Calculated properties

[DFT (PBEsol)] IrCoGeSi [#4]: enthalpy of formation = -0.4 eV/atom